* AlCu2LaO4 (C2/m), P = 5 GPa: SevenNet-l3i5+D3(BJ) (machine-learned potential) volume 13 Å³/atom
* diamond cubic Si (Fd-3m): DFT-HSE06 calculated band-gap energy 1.2 eV; vs measured: band gap 1.1 eV (bulk)
* AsGa4Sb3 (Amm2): DFT-PBEsol enthalpy of formation -0.1 eV per atom
* Ba2TiTaO6 (P4/mmm), +1% biaxial strain in the (001) plane: DFT-PBE volume 14 Å³/atom